optB86b-vdW predicts that a 5-layer stack of WS2 in AbA BaB AcA CaC AcA stacking (stacking written from the bottom layer up, anion sites capitalized) (remark: not checked against measurements) has a lattice constant (fixed at the lone layer's) of 3.168 Å, an interlayer binding energy (per interface) of 25.33 meV/Å², an electrostatic potential step (vacuum above minus below) of -57.5 mV and an out-of-plane 2D polarization (positive upward) of -0.509 pC/m.
PBE0-D3(BJ)//ωB97X-D3(BJ) predicts that gaseous ZnHF (name: fluorohydridozinc) (remark: not checked against measurements) has a vertical ionization energy of 12.53 eV, an adiabatic ionization energy of 12.07 eV, an adiabatic electron affinity of 0.12 eV and an anion vertical detachment energy of 1.09 eV.